{"formula": "Li2AuCl", "sg": "Fm-3m", "xc": "HSEsol", "remark": "doubtful: the cell is unstable against strain in DFT", "second-order elastic constant C11 [GPa]": 91.94, "second-order elastic constant C12 [GPa]": 4.20, "second-order elastic constant C44 [GPa]": -9.94}
{"formula": "tetragonal Ba₃Tl₂O₅Se", "sg": "#123", "xc": "SevenNet-0 (machine-learned potential)", "second-order elastic constant C11 [GPa]": 74.60, "second-order elastic constant C12 [GPa]": 85.79, "second-order elastic constant C13 [GPa]": 29.77, "second-order elastic constant C33 [GPa]": 49.55, "second-order elastic constant C44 [GPa]": 6.69}
{"formula": "CsGeTlCl6", "sg": "P312", "xc": "PET-MAD-S 1.6+D3(BJ) (machine-learned potential)", "second-order elastic constant C11 [GPa]": 6.67, "second-order elastic constant C12 [GPa]": 34.87, "second-order elastic constant C13 [GPa]": 11.84, "second-order elastic constant C33 [GPa]": 16.46, "second-order elastic constant C44 [GPa]": 4.32}
{"formula": "tetragonal MgB₂C₂", "sg": "#140", "xc": "PBEsol", "remark": "doubtful: the cell is unstable against strain in DFT", "second-order elastic constant C11 [GPa]": 271.1, "second-order elastic constant C12 [GPa]": 529.7, "second-order elastic constant C13 [GPa]": -3.79, "second-order elastic constant C33 [GPa]": 158.3, "second-order elastic constant C44 [GPa]": 25.40}
{"formula": "MgPtCuPb", "sg": "F-43m", "xc": "PET-OMAD-S (machine-learned potential)", "second-order elastic constant C11 [GPa]": 85.69, "second-order elastic constant C12 [GPa]": 96.06, "second-order elastic constant C44 [GPa]": 26.10}
{"formula": "tetragonal Nb₃FeRh₂", "sg": "#123", "xc": "HSE03", "remark": "doubtful", "second-order elastic constant C11 [GPa]": 221.8, "second-order elastic constant C12 [GPa]": 207.0, "second-order elastic constant C13 [GPa]": 197.8, "second-order elastic constant C33 [GPa]": 268.2, "second-order elastic constant C44 [GPa]": -1446}
{"formula": "tetragonal Ba₂MgTe₂Cl₂", "sg": "#139", "xc": "PET-OMAD-S (machine-learned potential)", "second-order elastic constant C11 [GPa]": 50.98, "second-order elastic constant C12 [GPa]": 11.79, "second-order elastic constant C13 [GPa]": 22.31, "second-order elastic constant C33 [GPa]": 56.21, "second-order elastic constant C44 [GPa]": -1.66}
{"formula": "cubic AgSnSb", "sg": "#216", "xc": "PBEsol+D3(BJ)", "second-order elastic constant C11 [GPa]": 107.7, "second-order elastic constant C12 [GPa]": 61.04, "second-order elastic constant C44 [GPa]": -1.36}
{"formula": "Cs2RbInF6", "sg": "R-3", "xc": "SevenNet-0 (machine-learned potential)", "remark": "doubtful: the cell is unstable against strain in DFT", "second-order elastic constant C11 [GPa]": 35.84, "second-order elastic constant C12 [GPa]": 25.71, "second-order elastic constant C13 [GPa]": 19.45, "second-order elastic constant C33 [GPa]": 37.38, "second-order elastic constant C44 [GPa]": 8.07}
{"formula": "tetragonal KNaMgTe₂", "sg": "#119", "xc": "LDA", "second-order elastic constant C11 [GPa]": 41.69, "second-order elastic constant C12 [GPa]": 11.11, "second-order elastic constant C13 [GPa]": 10.81, "second-order elastic constant C33 [GPa]": 40.06, "second-order elastic constant C44 [GPa]": -0.24}
{"formula": "Na3NbSe4", "sg": "I-43m", "xc": "PET-OMat-S (machine-learned potential)", "second-order elastic constant C11 [GPa]": 30.53, "second-order elastic constant C12 [GPa]": 10.89, "second-order elastic constant C44 [GPa]": -8.84}
{"formula": "cubic Mg₂Sc₆BO", "sg": "#225", "xc": "HSE06", "second-order elastic constant C11 [GPa]": 62.94, "second-order elastic constant C12 [GPa]": 89.08, "second-order elastic constant C44 [GPa]": 68.78}
{"formula": "Rb4AgH5", "sg": "R-3m", "xc": "PBEsol", "remark": "doubtful: the cell is unstable against strain in DFT", "second-order elastic constant C11 [GPa]": -33.23, "second-order elastic constant C12 [GPa]": 72.84, "second-order elastic constant C13 [GPa]": 11.99, "second-order elastic constant C33 [GPa]": 41.93, "second-order elastic constant C44 [GPa]": 13.59}
{"formula": "tetragonal RhAlCu₄", "sg": "#123", "xc": "PET-OMAD-S (machine-learned potential)", "second-order elastic constant C11 [GPa]": 155.7, "second-order elastic constant C12 [GPa]": 163.1, "second-order elastic constant C13 [GPa]": 149.1, "second-order elastic constant C33 [GPa]": 193.4, "second-order elastic constant C44 [GPa]": 105.0}
{"formula": "tetragonal NaLiIn₂Te₄", "sg": "#82", "xc": "PET-OMAD-S+D3(BJ) (machine-learned potential)", "second-order elastic constant C11 [GPa]": 34.34, "second-order elastic constant C12 [GPa]": 24.97, "second-order elastic constant C13 [GPa]": 25.04, "second-order elastic constant C33 [GPa]": 29.84, "second-order elastic constant C44 [GPa]": -1.31}
{"formula": "tetragonal Pb₂GeTe₂F₂", "sg": "#115", "xc": "PBEsol+SOC", "remark": "doubtful: the cell is unstable against strain in DFT", "second-order elastic constant C11 [GPa]": 65.19, "second-order elastic constant C12 [GPa]": 37.58, "second-order elastic constant C13 [GPa]": 39.52, "second-order elastic constant C33 [GPa]": 61.42, "second-order elastic constant C44 [GPa]": -104.1}